DFT results

Task: estimate the r2SCAN result for Ir12P7Y2 (space group P-3).
Answer: mean ε2 over 800–2500 nm (interband only, no Drude term) 23

Q: What does r2SCAN give for InN2SnZr4 (space group P-6m2)?
A: The mean ε2 over 800–2500 nm (interband only, no Drude term) is 34.

Task: estimate the r2SCAN result for PtRu (space group Pmmn).
Answer: mean ε2 over 800–2500 nm (interband only, no Drude term) 108

Task: estimate the r2SCAN result for La5Pd5Pt2 (space group C2/m).
Answer: mean ε2 over 800–2500 nm (interband only, no Drude term) 30

Task: estimate the r2SCAN result for B3ScV (space group Cmcm).
Answer: mean ε2 over 800–2500 nm (interband only, no Drude term) 21

Task: estimate the r2SCAN result for InPd2Pt (space group Pmmn).
Answer: mean ε2 over 800–2500 nm (interband only, no Drude term) 39

Q: What does r²SCAN+rVV10 give for BaCuSnAs2 (space group C2/m)?
A: The mean ε2 over 800–2500 nm (interband only, no Drude term) is 12.

Q: What does r2SCAN give for InSi2Y2 (space group Pbam)?
A: The mean ε2 over 800–2500 nm (interband only, no Drude term) is 32.

Task: estimate the r2SCAN result for HgTlY (space group P-3m1).
Answer: mean ε2 over 800–2500 nm (interband only, no Drude term) 30

Task: estimate the r2SCAN result for Ag2Hf3 (space group I4/mmm).
Answer: mean ε2 over 800–2500 nm (interband only, no Drude term) 29

Task: estimate the r²SCAN+rVV10 result for AuSiTe (space group C2/m).
Answer: mean ε2 over 800–2500 nm (interband only, no Drude term) 4.9

Task: estimate the r2SCAN result for Hf5PdRu4 (space group P4/mmm).
Answer: mean ε2 over 800–2500 nm (interband only, no Drude term) 32

Q: What does r²SCAN+rVV10 give for Nb2Se (space group P4/nmm)?
A: The mean ε2 over 800–2500 nm (interband only, no Drude term) is 40.

Q: What does r2SCAN give for CaLaRhPd (space group Amm2)?
A: The mean ε2 over 800–2500 nm (interband only, no Drude term) is 38.

Q: What does r2SCAN give for La2IrGa2 (space group C2/m)?
A: The mean ε2 over 800–2500 nm (interband only, no Drude term) is 37.

Task: estimate the r2SCAN result for ordered Ba0.5Sr0.5Sn0.5Ge0.5 (space group Amm2).
Answer: mean ε2 over 800–2500 nm (interband only, no Drude term) 8.1

Task: estimate the r2SCAN result for Bi2Ir3S2 (space group C2/m).
Answer: mean ε2 over 800–2500 nm (interband only, no Drude term) 20

Task: estimate the r2SCAN result for ordered BaIn0.5Ga1.5 (space group Cm).
Answer: mean ε2 over 800–2500 nm (interband only, no Drude term) 25

Task: estimate the r2SCAN result for Mn3NiZr2 (space group R-3m).
Answer: mean ε2 over 800–2500 nm (interband only, no Drude term) 39

Task: estimate the r2SCAN result for HfIrRhSn (space group I-4m2).
Answer: mean ε2 over 800–2500 nm (interband only, no Drude term) 27

Task: estimate the r2SCAN result for CuGaAl4 (space group I41/amd).
Answer: mean ε2 over 800–2500 nm (interband only, no Drude term) 20

Q: What does r2SCAN give for Al4ScV2 (space group I4/mmm)?
A: The mean ε2 over 800–2500 nm (interband only, no Drude term) is 22.

Task: estimate the r2SCAN result for CuHf4Ru (space group P4/mmm).
Answer: mean ε2 over 800–2500 nm (interband only, no Drude term) 32

Q: What does r2SCAN give for HfInPt (space group P-62c)?
A: The mean ε2 over 800–2500 nm (interband only, no Drude term) is 22.